Computed values

Task: estimate the r²SCAN result for an H atom (neighbours In at 1.80 Å (which has 5 O); nearest O at 2.58 and 2.70 Å; H at 1.87 Å) at two interstitial H from a split H2 (charge 0; as one H on metal and a hydroxyl; the metals nearest to either H are In at 1.8 Å, Ga at 2.3 Å, In at 2.7 Å, In at 2.7 Å and In at 2.8 Å) in amorphous In-Ga oxide (In:Ga = 1:1) (remark: such values missed their lab check, which had only other elements; a learned potential made the glass).
Answer: C_Q (e²qQ/h) of ²H 0.043 MHz and EFG asymmetry parameter η 0.11

Task: estimate the r²SCAN result for an H atom (of a hydroxyl; nearest O at 1.006 and 1.57 Å; its O has Ga at 1.87 Å (which has 4 O), In at 2.16 Å (5 O)) at interstitial H (charge +1; as a hydroxyl; nearest metals Ga at 2.5 Å, Zn at 2.6 Å, Ga at 2.7 Å, In at 2.7 Å and In at 2.8 Å) in non-crystalline In–Ga–Zn oxide with [In]:[Ga]:[Zn] = 1:1:2 (remark: such values missed their lab check, which had only other elements; a learned potential made the glass; includes a lasting rearrangement of the glass).
Answer: C_Q (e²qQ/h) of ²H 0.172 MHz and EFG asymmetry parameter η 0.09

Q: What does LAK on r²SCAN geometries give for an H atom (neighbours Ga at 1.56 Å (which has 3 O); nearest O at 2.58 and 2.75 Å) at interstitial H (charge -1; as H on metal; nearest metals Ga at 1.6 Å, Ga at 2.7 Å, Zn at 3.0 Å, Zn at 3.0 Å and Ga at 3.1 Å) in amorphous GaZnO_x (Ga/Zn = 2/1) (remark: such values missed their lab check, which had only other elements; a learned potential made the glass; usually not the lowest form at this charge)?
A: The C_Q (e²qQ/h) of ²H is 0.082 MHz and the EFG asymmetry parameter η is 0.05.

Q: What does LAK on r²SCAN geometries give for an H atom (neighbours Ga at 1.88 Å (which has 5 O), In at 1.92 Å (4 O), In at 2.25 Å (5 O); nearest O at 2.47 and 2.48 Å) at an O vacancy holding one H (charge -1; as H on metal; the missing O was bonded to 3 In and 1 Ga; nearest metals In at 1.9 Å, In at 2.0 Å, Ga at 2.1 Å, In at 2.7 Å and Ga at 3.7 Å) in amorphous In-Ga oxide (In:Ga = 3:1) (remark: such values missed their lab check, which had only other elements; a learned potential made the glass; it may ionize in a larger cell; metals trap two of the electrons, and in HSE06 such forms are almost never as stable as charge +1)?
A: The C_Q (e²qQ/h) of ²H is 0.050 MHz and the EFG asymmetry parameter η is 0.37.

Q: What does HSE06 on r²SCAN geometries give for an H atom (neighbours Zn at 1.54 Å (which has 3 O); nearest O at 2.96 and 2.96 Å) at an O vacancy with one H 2.2 Å away (charge -1; as H on metal; the missing O was bonded to 1 In and 3 Zn; the metals nearest to the vacant site are Zn at 1.5 Å, In at 1.9 Å, Zn at 2.4 Å, Zn at 2.5 Å and Zn at 3.7 Å) in non-crystalline In–Ga–Zn oxide with [In]:[Ga]:[Zn] = 2:1:2 (remark: such values missed their lab check, which had only other elements; a learned potential made the glass; metals trap two of the electrons, and in HSE06 such forms are almost never as stable as charge +1)?
A: The C_Q (e²qQ/h) of ²H is 0.071 MHz and the EFG asymmetry parameter η is 0.01.

Q: What does r²SCAN give for an H atom (neighbours Ga at 1.54 Å (which has 3 O); nearest O at 2.59 and 2.77 Å) at an O vacancy holding one H (charge -1; as H on metal; the missing O was bonded to 1 In and 2 Ga; nearest metals Ga at 1.7 Å, In at 1.9 Å, Ga at 2.1 Å, Ga at 3.1 Å and Ga at 3.6 Å) in amorphous InGaO_x (In/Ga = 1/5) (remark: such values missed their lab check, which had only other elements; a learned potential made the glass; metals trap two of the electrons, and in HSE06 such forms are almost never as stable as charge +1)?
A: The C_Q (e²qQ/h) of ²H is 0.080 MHz and the EFG asymmetry parameter η is 0.01.

Q: What does HSE06 on r²SCAN geometries give for an H atom (neighbours Ga at 1.52 Å (which has 3 O), Zn at 2.18 Å (4 O); nearest O at 2.04 and 2.60 Å) at an O vacancy with one H 3.7 Å away (charge -1; as H on metal; the missing O was bonded to 1 In, 1 Ga and 2 Zn; the metals nearest to the vacant site are Ga at 1.2 Å, Ga at 1.7 Å, Ga at 2.8 Å, Zn at 3.0 Å and In at 3.3 Å) in a-InGaZnO4 model prepared by cooling at 3 K/ps (remark: such values missed their lab check, which had only other elements; a learned potential made the glass; it may ionize in a larger cell; metals trap two of the electrons, and in HSE06 such forms are almost never as stable as charge +1)?
A: The C_Q (e²qQ/h) of ²H is 0.078 MHz and the EFG asymmetry parameter η is 0.13.

Task: estimate the HSE06 on r²SCAN geometries result for an H atom (of a hydroxyl; nearest O at 0.996 and 1.77 Å; its O has Ga at 1.86 Å (which has 5 O), In at 2.24 Å (6 O)) at interstitial H (charge +1; as a hydroxyl; nearest metals Ga at 2.4 Å, In at 2.6 Å, In at 2.8 Å, In at 2.9 Å and Zn at 3.2 Å) in non-crystalline In–Ga–Zn oxide with [In]:[Ga]:[Zn] = 10:1:1 (remark: such values missed their lab check, which had only other elements; a learned potential made the glass; includes a lasting rearrangement of the glass).
Answer: C_Q (e²qQ/h) of ²H 0.202 MHz and EFG asymmetry parameter η 0.07

Q: What does r²SCAN give for an H atom (neighbours Zn at 1.81 Å (which has 4 O), In at 1.90 Å (4 O); nearest O at 2.54 and 2.59 Å) at an O vacancy with one H 4.2 Å away (charge -1; as H on metal; the missing O was bonded to 2 In and 2 Zn; the metals nearest to the vacant site are In at 1.6 Å, Zn at 2.0 Å, Zn at 2.5 Å, In at 3.1 Å and Zn at 3.3 Å) in amorphous InZnO_x (In/Zn = 1/2) (remark: such values missed their lab check, which had only other elements; a learned potential made the glass; it may ionize in a larger cell; metals trap two of the electrons, and in HSE06 such forms are almost never as stable as charge +1; the sign means little, as η is near 1)?
A: The C_Q (e²qQ/h) of ²H is 0.029 MHz and the EFG asymmetry parameter η is 0.91.

Q: What does HSE06 on r²SCAN geometries give for an H atom (of a hydroxyl; nearest O at 0.973 and 2.64 Å; its O has In at 2.20 Å (which has 6 O), In at 2.26 Å (3 O), In at 2.44 Å (6 O)) at interstitial H (charge -1; as a hydroxyl; nearest metals In at 2.6 Å, In at 2.7 Å, In at 2.8 Å, In at 3.5 Å and In at 3.6 Å) in In2O3 (amorphous) (remark: such values missed their lab check, which had only other elements; a learned potential made the glass; the structure isn't a minimum in HSE06; it may ionize in a larger cell; metals trap two of the electrons, and in HSE06 such forms are almost never as stable as charge +1; includes a lasting rearrangement of the glass)?
A: The C_Q (e²qQ/h) of ²H is 0.285 MHz and the EFG asymmetry parameter η is 0.03.

Q: What does HSE06 on r²SCAN geometries give for an H atom (neighbours Zn at 1.63 Å (which has 3 O), Zn at 1.66 Å (4 O); nearest O at 2.44 and 2.51 Å) at interstitial H (charge -1; as H on metal; nearest metals Zn at 1.6 Å, Zn at 1.7 Å, Zn at 2.8 Å, Zn at 2.8 Å and Ga at 3.0 Å) in non-crystalline In–Ga–Zn oxide with [In]:[Ga]:[Zn] = 2:1:3 (remark: such values missed their lab check, which had only other elements; a learned potential made the glass; usually not the lowest form at this charge)?
A: The C_Q (e²qQ/h) of ²H is 0.064 MHz and the EFG asymmetry parameter η is 0.49.

Q: What does r²SCAN give for an H atom (neighbours Zn at 1.62 Å (which has 3 O), Zn at 1.67 Å (3 O); nearest O at 2.57 and 2.75 Å) at an O vacancy holding one H (charge -1; as H on metal; the missing O was bonded to 2 In and 2 Zn; nearest metals Zn at 2.1 Å, Zn at 2.2 Å, In at 2.5 Å, In at 2.5 Å and In at 3.2 Å) in amorphous InZnO_x (In/Zn = 2/1) (remark: such values missed their lab check, which had only other elements; a learned potential made the glass; the structure isn't a minimum in HSE06; it may ionize in a larger cell; metals trap two of the electrons, and in HSE06 such forms are almost never as stable as charge +1; includes a lasting rearrangement of the glass)?
A: The C_Q (e²qQ/h) of ²H is 0.055 MHz and the EFG asymmetry parameter η is 0.77.

Task: estimate the r²SCAN result for an H atom (neighbours Ga at 1.55 Å (which has 4 O); nearest O at 2.47 and 2.57 Å) at interstitial H (charge -1; as H on metal; nearest metals Ga at 1.6 Å, In at 2.8 Å, In at 3.1 Å, In at 3.3 Å and Ga at 3.3 Å) in amorphous In-Ga-Zn oxide (In:Ga:Zn = 4:1:1) (remark: such values missed their lab check, which had only other elements; a learned potential made the glass; usually not the lowest form at this charge).
Answer: C_Q (e²qQ/h) of ²H 0.079 MHz and EFG asymmetry parameter η 0.03

Q: What does LAK on r²SCAN geometries give for an H atom (neighbours Zn at 1.78 Å (which has 4 O), In at 1.92 Å (4 O), Zn at 2.00 Å (3 O); nearest O at 2.51 and 2.66 Å) at an O vacancy holding two H (charge +2; as one H on metal and a hydroxyl; the missing O was bonded to 2 In and 2 Zn; nearest metals In at 1.9 Å, Zn at 2.1 Å, Zn at 2.2 Å, Ga at 3.1 Å and In at 3.2 Å) in non-crystalline In–Ga–Zn oxide with [In]:[Ga]:[Zn] = 1:1:4 (remark: such values missed their lab check, which had only other elements; a learned potential made the glass; the sign means little, as η is near 1)?
A: The C_Q (e²qQ/h) of ²H is 0.041 MHz and the EFG asymmetry parameter η is 0.95.

Q: What does LAK on r²SCAN geometries give for an H atom (neighbours Zn at 1.63 Å (which has 3 O), Zn at 1.68 Å (3 O); nearest O at 2.86 and 2.86 Å) at an O vacancy holding one H (charge +1; as H on metal; the missing O was bonded to 1 Ga and 2 Zn; nearest metals Zn at 1.7 Å, Zn at 1.9 Å, Ga at 2.4 Å, Zn at 2.8 Å and Zn at 2.8 Å) in amorphous GaZnO_x (Ga/Zn = 1/5) (remark: such values missed their lab check, which had only other elements; a learned potential made the glass)?
A: The C_Q (e²qQ/h) of ²H is 0.066 MHz and the EFG asymmetry parameter η is 0.42.

Q: What does HSE06 on r²SCAN geometries give for an H atom (neighbours Ga at 1.57 Å (which has 3 O), Zn at 1.99 Å (3 O); nearest O at 2.54 and 2.56 Å) at an O vacancy holding two H (charge 0; as two H on metals; the missing O was bonded to 1 Ga and 3 Zn; nearest metals Ga at 1.7 Å, Zn at 2.2 Å, Zn at 2.4 Å, Zn at 2.5 Å and Zn at 3.3 Å) in amorphous GaZnO_x (Ga/Zn = 1/2) (remark: such values missed their lab check, which had only other elements; a learned potential made the glass; includes a lasting rearrangement of the glass)?
A: The C_Q (e²qQ/h) of ²H is 0.076 MHz and the EFG asymmetry parameter η is 0.17.

Q: What does r²SCAN give for an H atom (neighbours In at 1.78 Å (which has 5 O), In at 1.93 Å (4 O); nearest O at 2.48 and 2.51 Å) at interstitial H (charge -1; as H on metal; nearest metals In at 1.8 Å, In at 1.9 Å, In at 2.9 Å, In at 3.0 Å and Ga at 3.7 Å) in amorphous InGaO_x (In/Ga = 2/1) (remark: such values missed their lab check, which had only other elements; a learned potential made the glass; usually not the lowest form at this charge)?
A: The C_Q (e²qQ/h) of ²H is 0.069 MHz and the EFG asymmetry parameter η is 0.30.

Task: estimate the HSE06 on r²SCAN geometries result for an H atom (of a hydroxyl; nearest O at 1.002 and 1.54 Å; its O has Ga at 1.90 Å (which has 5 O), Zn at 1.95 Å (4 O), In at 2.65 Å (6 O)) at interstitial H (charge -1; as a hydroxyl; nearest metals Ga at 2.4 Å, Ga at 2.5 Å, Zn at 2.5 Å, In at 2.7 Å and In at 2.7 Å) in amorphous In-Ga-Zn oxide (In:Ga:Zn = 3:2:1) (remark: such values missed their lab check, which had only other elements; a learned potential made the glass; it may ionize in a larger cell; metals trap two of the electrons, and in HSE06 such forms are almost never as stable as charge +1).
Answer: C_Q (e²qQ/h) of ²H 0.179 MHz and EFG asymmetry parameter η 0.12

Q: What does LAK on r²SCAN geometries give for an H atom (neighbours In at 1.82 Å (which has 4 O), Zn at 2.17 Å (4 O), In at 2.42 Å (5 O); nearest O at 2.40 and 2.55 Å) at an O vacancy with one H 2.4 Å away (charge -1; as H on metal; the missing O was bonded to 1 In and 2 Zn; the metals nearest to the vacant site are Zn at 1.5 Å, Zn at 1.6 Å, In at 2.4 Å, Zn at 2.8 Å and Zn at 2.9 Å) in non-crystalline In–Ga–Zn oxide with [In]:[Ga]:[Zn] = 5:1:6 (remark: such values missed their lab check, which had only other elements; a learned potential made the glass; it may ionize in a larger cell; metals trap two of the electrons, and in HSE06 such forms are almost never as stable as charge +1)?
A: The C_Q (e²qQ/h) of ²H is 0.041 MHz and the EFG asymmetry parameter η is 0.05.

Q: What does HSE06 on r²SCAN geometries give for an H atom (neighbours Ga at 1.70 Å (which has 3 O), Ga at 1.74 Å (3 O); nearest O at 2.65 and 2.74 Å) at an O vacancy holding one H (charge +1; as H on metal; the missing O was bonded to 2 Ga and 1 Zn; nearest metals Ga at 2.0 Å, Ga at 2.0 Å, Zn at 2.6 Å, Ga at 3.1 Å and Ga at 3.3 Å) in amorphous GaZnO_x (Ga/Zn = 5/1) (remark: such values missed their lab check, which had only other elements; a learned potential made the glass)?
A: The C_Q (e²qQ/h) of ²H is 0.063 MHz and the EFG asymmetry parameter η is 0.46.

Q: What does r²SCAN give for an H atom (neighbours Ga at 1.59 Å (which has 3 O), Zn at 1.80 Å (5 O); nearest O at 2.50 and 2.60 Å) at interstitial H (charge -1; as H on metal; nearest metals Ga at 1.6 Å, Zn at 1.8 Å, Ga at 2.8 Å, Ga at 2.9 Å and In at 3.1 Å) in amorphous In-Ga-Zn oxide (In:Ga:Zn = 1:4:1) (remark: such values missed their lab check, which had only other elements; a learned potential made the glass; usually not the lowest form at this charge; includes a lasting rearrangement of the glass)?
A: The C_Q (e²qQ/h) of ²H is 0.093 MHz and the EFG asymmetry parameter η is 0.13.

Task: estimate the r²SCAN result for an H atom (neighbours In at 1.87 Å (which has 4 O), In at 2.04 Å (5 O); nearest O at 2.41 and 2.62 Å) at interstitial H (charge -1; as H on metal; nearest metals In at 1.9 Å, In at 2.0 Å, In at 2.8 Å, Zn at 3.0 Å and In at 3.2 Å) in amorphous InZnO_x (In/Zn = 5/1) (remark: such values missed their lab check, which had only other elements; a learned potential made the glass; usually not the lowest form at this charge; includes a lasting rearrangement of the glass).
Answer: C_Q (e²qQ/h) of ²H 0.056 MHz and EFG asymmetry parameter η 0.09

Task: estimate the r²SCAN result for an H atom (neighbours In at 1.81 Å (which has 5 O), Ga at 1.89 Å (4 O); nearest O at 2.46 and 2.49 Å) at interstitial H (charge -1; as H on metal; nearest metals In at 1.8 Å, Ga at 1.9 Å, Ga at 2.6 Å, In at 2.7 Å and Ga at 3.2 Å) in amorphous InGaO_x (In/Ga = 1/2) (remark: such values missed their lab check, which had only other elements; a learned potential made the glass; usually not the lowest form at this charge).
Answer: C_Q (e²qQ/h) of ²H 0.051 MHz and EFG asymmetry parameter η 0.48

Task: estimate the HSE06 on r²SCAN geometries result for an H atom (neighbours Ga at 1.58 Å (which has 4 O); nearest O at 2.61 and 2.63 Å) at an O vacancy holding one H (charge +1; as H on metal; the missing O was bonded to 1 In and 2 Ga; nearest metals Ga at 1.9 Å, Ga at 2.2 Å, In at 2.8 Å, In at 3.4 Å and In at 3.5 Å) in non-crystalline In–Ga–Zn oxide with [In]:[Ga]:[Zn] = 3:1:1 (remark: such values missed their lab check, which had only other elements; a learned potential made the glass).
Answer: C_Q (e²qQ/h) of ²H 0.072 MHz and EFG asymmetry parameter η 0.17

Task: estimate the LAK on r²SCAN geometries result for an H atom (of a hydroxyl; nearest O at 0.979 and 2.63 Å; its O has Ga at 1.90 Å (which has 4 O), Zn at 2.20 Å (4 O), In at 2.34 Å (6 O); H at 1.88 Å) at two interstitial H from a split H2 (charge 0; as one H on metal and a hydroxyl; the metals nearest to either H are Zn at 1.6 Å, Zn at 1.9 Å, Ga at 2.3 Å, Zn at 2.5 Å and In at 2.7 Å) in amorphous In-Ga-Zn oxide (In:Ga:Zn = 3:1:2) (remark: such values missed their lab check, which had only other elements; a learned potential made the glass; includes a lasting rearrangement of the glass).
Answer: C_Q (e²qQ/h) of ²H 0.259 MHz and EFG asymmetry parameter η 0.03

Task: estimate the HSE06 on r²SCAN geometries result for an H atom (of a hydroxyl; nearest O at 0.984 and 1.69 Å; its O has Ga at 1.93 Å (which has 5 O), Zn at 2.04 Å (5 O)) at interstitial H (charge -1; as a hydroxyl; nearest metals Zn at 2.6 Å, Ga at 2.6 Å, Zn at 2.7 Å, Zn at 2.8 Å and Ga at 2.9 Å) in amorphous GaZnO_x (Ga/Zn = 1/1) (remark: such values missed their lab check, which had only other elements; a learned potential made the glass; metals trap two of the electrons).
Answer: C_Q (e²qQ/h) of ²H 0.230 MHz and EFG asymmetry parameter η 0.05

Q: What does LAK on r²SCAN geometries give for an H atom (of a hydroxyl; nearest O at 0.983 and 1.76 Å; its O has Zn at 1.94 Å (which has 4 O), Zn at 2.03 Å (4 O), Zn at 2.26 Å (4 O)) at interstitial H (charge +1; as a hydroxyl; nearest metals Zn at 2.2 Å, Zn at 2.4 Å, Zn at 2.4 Å, Zn at 2.7 Å and In at 2.7 Å) in amorphous InZnO_x (In/Zn = 1/5) (remark: such values missed their lab check, which had only other elements; a learned potential made the glass; includes a lasting rearrangement of the glass)?
A: The C_Q (e²qQ/h) of ²H is 0.232 MHz and the EFG asymmetry parameter η is 0.07.

Q: What does LAK on r²SCAN geometries give for an H atom (neighbours Zn at 1.65 Å (which has 3 O), Zn at 1.78 Å (3 O); nearest O at 2.70 and 2.90 Å) at an O vacancy holding one H (charge +1; as H on metal; the missing O was bonded to 1 In and 3 Zn; nearest metals Zn at 2.0 Å, Zn at 2.1 Å, In at 2.4 Å, Zn at 2.8 Å and Zn at 3.4 Å) in amorphous InZnO_x (In/Zn = 1/3) (remark: such values missed their lab check, which had only other elements; a learned potential made the glass; the sign means little, as η is near 1)?
A: The C_Q (e²qQ/h) of ²H is -0.041 MHz and the EFG asymmetry parameter η is 0.98.

Q: What does r²SCAN give for an H atom (of a hydroxyl; nearest O at 0.970 and 2.73 Å; its O has Ga at 1.90 Å (which has 4 O), In at 2.25 Å (6 O), Zn at 2.25 Å (5 O)) at an O vacancy holding two H (charge +2; as one H on metal and a hydroxyl; the missing O was bonded to 1 In, 2 Ga and 1 Zn; nearest metals Ga at 1.8 Å, Ga at 2.3 Å, In at 2.4 Å, Zn at 2.8 Å and Ga at 3.4 Å) in non-crystalline In–Ga–Zn oxide with [In]:[Ga]:[Zn] = 2:3:1 (remark: such values missed their lab check, which had only other elements; a learned potential made the glass)?
A: The C_Q (e²qQ/h) of ²H is 0.289 MHz and the EFG asymmetry parameter η is 0.02.

Task: estimate the HSE06 on r²SCAN geometries result for an H atom (neighbours Zn at 1.60 Å (which has 3 O), In at 2.02 Å (4 O), Zn at 2.09 Å (4 O); nearest O at 2.44 and 2.44 Å) at an O vacancy with one H 2.3 Å away (charge -1; as H on metal; the missing O was bonded to 1 In and 3 Zn; the metals nearest to the vacant site are In at 1.5 Å, Zn at 1.7 Å, Zn at 1.9 Å, Zn at 2.4 Å and Zn at 3.4 Å) in amorphous InZnO_x (In/Zn = 1/1) (remark: such values missed their lab check, which had only other elements; a learned potential made the glass; it may ionize in a larger cell; metals trap two of the electrons, and in HSE06 such forms are almost never as stable as charge +1).
Answer: C_Q (e²qQ/h) of ²H 0.072 MHz and EFG asymmetry parameter η 0.22

Task: estimate the HSE06 on r²SCAN geometries result for an H atom (neighbours Ga at 1.65 Å (which has 4 O), Ga at 2.10 Å (4 O); nearest O at 2.48 and 2.55 Å) at an O vacancy holding one H (charge +1; as H on metal; the missing O was bonded to 3 Ga; nearest metals Ga at 1.9 Å, Ga at 2.1 Å, Ga at 2.1 Å, Ga at 3.0 Å and Ga at 3.2 Å) in Ga2O3 (amorphous) (remark: such values missed their lab check, which had only other elements; a learned potential made the glass).
Answer: C_Q (e²qQ/h) of ²H 0.058 MHz and EFG asymmetry parameter η 0.35

Task: estimate the LAK on r²SCAN geometries result for an H atom (neighbours Zn at 1.57 Å (which has 3 O), Ga at 1.94 Å (3 O); nearest O at 2.48 and 2.77 Å) at an O vacancy holding one H (charge -1; as H on metal; the missing O was bonded to 2 Ga and 1 Zn; nearest metals Ga at 1.5 Å, Ga at 1.6 Å, Zn at 2.0 Å, Ga at 3.5 Å and Zn at 3.5 Å) in non-crystalline In–Ga–Zn oxide with [In]:[Ga]:[Zn] = 1:3:2 (remark: such values missed their lab check, which had only other elements; a learned potential made the glass; metals trap two of the electrons, and in HSE06 such forms are almost never as stable as charge +1).
Answer: C_Q (e²qQ/h) of ²H 0.069 MHz and EFG asymmetry parameter η 0.25